Calculated properties

crystal & space group & case & theory & remark & result & observed \\
\hline
LiBrF6 & No. 166 & - & PBEsol & - & formation energy -1.38 eV per atom & - \\
Ga2SrP2 & No. 194 & - & SCAN0 & - & theoretical lowest direct band-gap energy E_dir 1.949 eV; optical transition energy (median) 5.213 eV & - \\
FePtF6 & P-31c & no spin & HSE06 & - & theoretical lowest direct band-gap energy E_dir 2.529 eV & - \\
PdMoWV & No. 129 & - & PBEsol & - & average DOS within approximately ±0.4 eV of the Fermi level 0.714 states/eV per atom; relative energy vs. I4mm ordering 40.81 meV/atom & - \\
Pb2Cd3S4Se & R3m & - & r2SCAN & - & length of lattice vector a 4.241 Å; c 57.15 Å; density 5.366 g/cm3; ⟨dNN⟩ 2.641 Å & - \\
Al2Co3Mn & No. 164 & +1.5% strain applied along the [0001] axis & PBEsol+DMFT & - & long-time d-shell moment in the paramagnet (maximum over sites) 3.228 μ_B; maximum short-time (τ = 0) d-shell moment 3.452 μ_B & - \\
Sc4C3 & No. 220 & - & M06-HF & - & theoretical lowest direct band-gap energy E_dir 5.212 eV & - \\
Ag2O3 & No. 43 & -1% biaxial strain parallel to (100) & r2SCAN & - & strain energy per atom 1.532 meV/atom; average in-plane stress (σxx + σyy)/2 (tensile > 0) -1.812 GPa & - \\
B2 TiRu & Pm-3m & - & MACE-MPA-0 (machine-learned potential) & without LO-TO splitting & maximum zone-center phonon frequency (no LO-TO splitting) 209 cm⁻¹ & - \\
Ga2Mn2Sm & No. 139 & - & PBEsol+U & not the ground state & average DOS within approximately ±0.2 eV of the Fermi level 1.197 states/eV per atom; near-EF spin polarization -11.83 %; max. atomic spin moment ms 5.529 μ_B & - \\
Au2PtSc3 & No. 123 & - & r2SCAN & doubtful & average DOS within approximately ±0.2 eV of the Fermi level 0.651 states/eV per atom & - \\
ZnSnGePAs & P1 & +1% biaxial strain in the (001) plane & PBEsol & - & mean atomic volume 21.8 Å³ per atom & - \\
CdAs2 & No. 98 & - & HSEsol & - & theoretical lowest direct band-gap energy E_dir 1.430 eV & - \\
Pt2Ag5Au5 & Pmmm & - & PBEsol & - & theoretical band gap 0.00 eV & - \\
PtRh2Sc3 & No. 123 & - & WC & doubtful & average DOS within approximately ±0.2 eV of the Fermi level 0.473 states/eV per atom & - \\
NiNbTa & No. 69 & - & r2SCAN & - & average DOS within approximately ±0.2 eV of the Fermi level 0.982 states/eV per atom & - \\
Rb2O & No. 62 & - & PET-OMAD-S (machine-learned potential) & - & bulk modulus B 19 GPa & - \\
ZnRu3Mn2 & No. 164 & - & PBEsol & - & mean atomic volume 12.8 Å³ per atom & - \\
As2Te3 & No. 12 & - & N12-SX & doubtful: a label or description may not fit the structure that was computed & theoretical lowest direct band-gap energy E_dir 0.550 eV & As2Te3 (monoclinic, C2/m): band gap 1.0 eV (0 K) \\
Au3Zr & No. 59 & +1.5% biaxial strain parallel to (010) & OFR2 & - & average DOS within approximately ±0.2 eV of the Fermi level 0.525 states/eV per atom & - \\
Ga4NP3 & P3m1 & - & PBEsol+D3(BJ) & doubtful: it includes the strain energy of another functional's geometry & formation energy -0.22 eV per atom & - \\
AgNpCsS3 & No. 63 & +3.6% biaxial strain parallel to (001) & PET-OMat-S (machine-learned potential) & - & strain energy per atom 13.65 meV/atom; average in-plane stress (σxx + σyy)/2 (tensile > 0) 2.026 GPa & - \\
V2TiHfN4 & No. 25 & - & r2SCAN & - & length of lattice vector a 3.025 Å; b-axis length 4.276 Å; c 6.006 Å; density 8.213 g/cm3; ⟨dNN⟩ 2.081 Å; minimum first-shell coordination distance d_min of Ti 2.057 Å & - \\
Sc2BaTe4O12 & No. 2 & -3.6% strain applied along the [100] axis & LAK & - & theoretical lowest direct band-gap energy E_dir 4.117 eV & - \\